{"formula": "baddeleyite-type hafnium dioxide", "case": "complex formed by hafnium-site tin and the copper interstitial, charge +2, spin 1/2, about C1 symmetry, nucleus: Cu with 4 O at 1.90 to 1.93 Å, 1 Sn at 2.53 Å and 1 Hf at 2.56 Å, part of the defect and with the most spin", "xc": "HSE", "remark": "not checked against measurements", "quadrupole coupling eQVzz/h of ⁶³Cu [MHz]": 23.1, "field-gradient asymmetry η": 0.11}
{"formula": "aluminium nitride", "sg": "P6_3mc", "case": "Na substituting for Al at an a-type threading edge dislocation (TED), Burgers vector 1/3⟨11-20⟩, line along [0001], glide plane (1-100), core structure: 4 ring, one defect per 10.0 Å of line", "xc": "r²SCAN", "remark": "this method missed its lab check in Si; the clean core has a lower form, which was corrected for", "binding energy to the dislocation (positive if they attract, charge -2) [eV]": 3.00, "binding energy to the dislocation (positive if they attract, charge 0) [eV]": 3.29, "binding energy to the dislocation (positive if they attract, charge -1) [eV]": 3.25}